Computed values

formula  space group  functional  result
PuZn3P3  Cmcm  r²SCAN  electron occupation of the 6d subshell per plutonium atom 2.4; electron occupation of the 5f subshell per plutonium atom 5.4; centroid of the occupied Pu 5f PDOS (E_VBM = 0) -1.19 eV; electron occupation of the 3d subshell per zinc atom 10; centroid of the occupied Zn 3d PDOS (E_VBM = 0) -7.59 eV; electron occupation of the 3p subshell per phosphorus atom 4.3
C5H7N3O4  P-1  r2SCAN+rVV10  electron occupation of the 2p subshell per carbon atom 2.6; centroid of the occupied C 2p PDOS (E_VBM = 0) -4.17 eV; electron occupation of the 1s subshell per hydrogen atom 0.6; centroid of the occupied H 1s PDOS (E_VBM = 0) -5.21 eV; electron occupation of the 2p subshell per oxygen atom 4.5; centroid of the occupied O 2p PDOS (E_VBM = 0) -2.79 eV
C8H12Cl2N6O4  C2/c  r2SCAN+rVV10  electron occupation of the 2p subshell per carbon atom 2.1; centroid of the occupied C 2p PDOS (E_VBM = 0) -6.17 eV; electron occupation of the 1s subshell per hydrogen atom 0.5; centroid of the occupied H 1s PDOS (E_VBM = 0) -8.68 eV; electron occupation of the 2p subshell per oxygen atom 4.6; centroid of the occupied O 2p PDOS (E_VBM = 0) -3.75 eV
Fr2GaF5  P4/mmm  r²SCAN  electron occupation of the 4s subshell per gallium atom 0.4; centroid of the occupied Ga 4s PDOS (E_VBM = 0) -4.59 eV; electron occupation of the 4p subshell per gallium atom 0.6; centroid of the occupied Ga 4p PDOS (E_VBM = 0) -2.91 eV; electron occupation of the 2p subshell per fluorine atom 5.7; centroid of the occupied F 2p PDOS (E_VBM = 0) -1.13 eV
Cu2WTe4  P-42m  r2SCAN+rVV10  electron occupation of the 5p subshell per tellurium atom 4.3; centroid of the occupied Te 5p PDOS (E_VBM = 0) -2.94 eV
AgInF4  Cmmm  r²SCAN  electron occupation of the 4d subshell per silver atom 9.9; centroid of the occupied Ag 4d PDOS (E_VBM = 0) -0.74 eV; electron occupation of the 5s subshell per indium atom 0.4; centroid of the occupied In 5s PDOS (E_VBM = 0) -6.85 eV; electron occupation of the 5p subshell per indium atom 0.5; centroid of the occupied In 5p PDOS (E_VBM = 0) -5.23 eV
RbBi2(SeO3)F5  P21/c  r²SCAN  electron occupation of the 4p subshell per rubidium atom 6.0; centroid of the occupied Rb 4p PDOS (E_VBM = 0) -8.42 eV; electron occupation of the 6s subshell per bismuth atom 1.8; centroid of the occupied Bi 6s PDOS (E_VBM = 0) -7.92 eV; electron occupation of the 6p subshell per bismuth atom 1.1; centroid of the occupied Bi 6p PDOS (E_VBM = 0) -4.40 eV
Nb2Rh5Pt5  C2/m  r²SCAN  electron occupation of the 4d subshell per niobium atom 4.0; centroid of the occupied Nb 4d PDOS (E_F = 0) -3.53 eV; electron occupation of the 4d subshell per rhodium atom 8.2; centroid of the occupied Rh 4d PDOS (E_F = 0) -2.76 eV; electron occupation of the 5d subshell per platinum atom 8.8; centroid of the occupied Pt 5d PDOS (E_F = 0) -3.94 eV
La12Pd5In  Immm  r²SCAN  electron occupation of the 5s subshell per indium atom 1.2; centroid of the occupied In 5s PDOS (E_F = 0) -5.36 eV; electron occupation of the 5p subshell per indium atom 2.3; centroid of the occupied In 5p PDOS (E_F = 0) -1.28 eV
Tl2Pb3ThTe6  C2/m  r2SCAN+rVV10  electron occupation of the 6s subshell per thallium atom 1.9; centroid of the occupied Tl 6s PDOS (E_VBM = 0) -4.65 eV; electron occupation of the 6p subshell per thallium atom 1.2; electron occupation of the 6s subshell per lead atom 2.0; centroid of the occupied Pb 6s PDOS (E_VBM = 0) -7.69 eV; electron occupation of the 6p subshell per lead atom 1.7
Y7Fe2Te2  Imm2  r²SCAN  electron occupation of the 4d subshell per yttrium atom 2.1; centroid of the occupied Y 4d PDOS (E_F = 0) -1.49 eV; electron occupation of the 3d subshell per iron atom 6.7; centroid of the occupied Fe 3d PDOS (E_F = 0) -2.17 eV; electron occupation of the 5s subshell per tellurium atom 1.6; centroid of the occupied Te 5s PDOS (E_F = 0) -12.30 eV
HoAl3  R-3m  r²SCAN  electron occupation of the 5d subshell per holmium atom 2.7; centroid of the occupied Ho 5d PDOS (E_F = 0) -2.46 eV; electron occupation of the 3p subshell per aluminum atom 2.0; centroid of the occupied Al 3p PDOS (E_F = 0) -3.30 eV
Au3NbTe2Se2  Cmm2  r2SCAN+rVV10  electron occupation of the 5p subshell per tellurium atom 4.3; centroid of the occupied Te 5p PDOS (E_VBM = 0) -3.31 eV; electron occupation of the 4p subshell per selenium atom 4.5; centroid of the occupied Se 4p PDOS (E_VBM = 0) -3.76 eV
CuTe3  R-3m  r2SCAN+rVV10  electron occupation of the 3d subshell per copper atom 9.7; centroid of the occupied Cu 3d PDOS (E_F = 0) -3.22 eV; electron occupation of the 5s subshell per tellurium atom 1.9; centroid of the occupied Te 5s PDOS (E_F = 0) -11.52 eV; electron occupation of the 5p subshell per tellurium atom 4.1; centroid of the occupied Te 5p PDOS (E_F = 0) -3.34 eV
BaSm2Te4  Pnma  r2SCAN+rVV10  electron occupation of the 5p subshell per barium atom 6.0; centroid of the occupied Ba 5p PDOS (E_VBM = 0) -13.31 eV; electron occupation of the 5d subshell per samarium atom 1.9; electron occupation of the 5s subshell per tellurium atom 1.7; centroid of the occupied Te 5s PDOS (E_VBM = 0) -10.30 eV; electron occupation of the 5p subshell per tellurium atom 4.8
In2Te5(I)  Cc  r2SCAN+rVV10  electron occupation of the 5s subshell per indium atom 1.1; centroid of the occupied In 5s PDOS (E_VBM = 0) -5.80 eV; electron occupation of the 5p subshell per indium atom 1.7; electron occupation of the 5s subshell per tellurium atom 1.8; centroid of the occupied Te 5s PDOS (E_VBM = 0) -10.74 eV; electron occupation of the 5p subshell per tellurium atom 4.2
Mg3Ir3Ga2B  P-62m  r²SCAN  electron occupation of the 2p subshell per boron atom 2.7; centroid of the occupied B 2p PDOS (E_F = 0) -5.05 eV
LaY2Au  Pnma  r²SCAN  electron occupation of the 5d subshell per gold atom 9.5; centroid of the occupied Au 5d PDOS (E_F = 0) -5.24 eV
Sc5As4S  I4/m  r²SCAN  electron occupation of the 3d subshell per scandium atom 1.8; centroid of the occupied Sc 3d PDOS (E_F = 0) -3.16 eV; electron occupation of the 4s subshell per arsenic atom 1.6; centroid of the occupied As 4s PDOS (E_F = 0) -11.28 eV; electron occupation of the 4p subshell per arsenic atom 4.1; centroid of the occupied As 4p PDOS (E_F = 0) -3.16 eV
LaNi2Ga4  Pnma  r²SCAN  electron occupation of the 4s subshell per gallium atom 1.1; centroid of the occupied Ga 4s PDOS (E_F = 0) -6.58 eV; electron occupation of the 4p subshell per gallium atom 2.2; centroid of the occupied Ga 4p PDOS (E_F = 0) -3.50 eV
Mg2IrIn  I-4m2  r²SCAN  electron occupation of the 5d subshell per iridium atom 8.5; centroid of the occupied Ir 5d PDOS (E_F = 0) -2.27 eV; electron occupation of the 5s subshell per indium atom 1.4; centroid of the occupied In 5s PDOS (E_F = 0) -6.52 eV; electron occupation of the 5p subshell per indium atom 3.1; centroid of the occupied In 5p PDOS (E_F = 0) -3.29 eV
UPtGe  Pnma  r²SCAN  electron occupation of the 6d subshell per uranium atom 2.6; centroid of the occupied U 6d PDOS (E_F = 0) -3.45 eV; electron occupation of the 5f subshell per uranium atom 3.0; centroid of the occupied U 5f PDOS (E_F = 0) -0.79 eV; electron occupation of the 5d subshell per platinum atom 8.8; centroid of the occupied Pt 5d PDOS (E_F = 0) -4.07 eV
Sb3As2  R-3m  r2SCAN+rVV10  electron occupation of the 4p subshell per arsenic atom 3.4; centroid of the occupied As 4p PDOS (E_F = 0) -3.55 eV
CaPt4Bi12  Im-3  r2SCAN+rVV10  electron occupation of the 5d subshell per platinum atom 9.0; centroid of the occupied Pt 5d PDOS (E_F = 0) -3.75 eV; electron occupation of the 6s subshell per bismuth atom 1.9; centroid of the occupied Bi 6s PDOS (E_F = 0) -11.15 eV; electron occupation of the 6p subshell per bismuth atom 3.2; centroid of the occupied Bi 6p PDOS (E_F = 0) -3.16 eV
TmCo6Ge6  P6/mmm  r²SCAN  electron occupation of the 5d subshell per thulium atom 2.5; centroid of the occupied Tm 5d PDOS (E_F = 0) -4.02 eV; electron occupation of the 3d subshell per cobalt atom 8.0; centroid of the occupied Co 3d PDOS (E_F = 0) -1.95 eV; electron occupation of the 4s subshell per germanium atom 1.4; centroid of the occupied Ge 4s PDOS (E_F = 0) -9.37 eV
CrNb2Te4  C2/m  r²SCAN  electron occupation of the 3d subshell per chromium atom 4.9; centroid of the occupied Cr 3d PDOS (E_F = 0) -2.10 eV; electron occupation of the 4d subshell per niobium atom 4.4; centroid of the occupied Nb 4d PDOS (E_F = 0) -2.21 eV; electron occupation of the 5s subshell per tellurium atom 1.7; centroid of the occupied Te 5s PDOS (E_F = 0) -11.68 eV
KAsOF4  P21/c  r²SCAN  electron occupation of the 3p subshell per potassium atom 6.0; centroid of the occupied K 3p PDOS (E_VBM = 0) -10.04 eV; electron occupation of the 4s subshell per arsenic atom 0.6; centroid of the occupied As 4s PDOS (E_VBM = 0) -9.40 eV; electron occupation of the 4p subshell per arsenic atom 1.0; centroid of the occupied As 4p PDOS (E_VBM = 0) -5.45 eV
barium hexafluoroarsenate  P1  r2SCAN+rVV10  electron occupation of the 2p subshell per fluorine atom 5.6; centroid of the occupied F 2p PDOS (E_VBM = 0) -1.69 eV
Sc5Hf3N8  R-3m  r²SCAN  electron occupation of the 3d subshell per scandium atom 1.5; centroid of the occupied Sc 3d PDOS (E_F = 0) -4.14 eV; electron occupation of the 5d subshell per hafnium atom 2.2; centroid of the occupied Hf 5d PDOS (E_F = 0) -4.83 eV; electron occupation of the 2p subshell per nitrogen atom 4.2; centroid of the occupied N 2p PDOS (E_F = 0) -4.77 eV
Hf4AuC2Bi  P-6m2  r²SCAN  electron occupation of the 5d subshell per hafnium atom 3.0; centroid of the occupied Hf 5d PDOS (E_F = 0) -3.17 eV; electron occupation of the 5d subshell per gold atom 9.5; centroid of the occupied Au 5d PDOS (E_F = 0) -4.87 eV; electron occupation of the 2p subshell per carbon atom 3.3; centroid of the occupied C 2p PDOS (E_F = 0) -3.80 eV
Ni6GaSn  P-6m2  r²SCAN  electron occupation of the 3d subshell per nickel atom 8.9; centroid of the occupied Ni 3d PDOS (E_F = 0) -1.90 eV; electron occupation of the 4s subshell per gallium atom 1.3; centroid of the occupied Ga 4s PDOS (E_F = 0) -7.37 eV; electron occupation of the 4p subshell per gallium atom 2.6; centroid of the occupied Ga 4p PDOS (E_F = 0) -4.04 eV
Pb2Sb2S5  Pnma  r2SCAN+rVV10  electron occupation of the 3p subshell per sulfur atom 4.6; centroid of the occupied S 3p PDOS (E_VBM = 0) -2.38 eV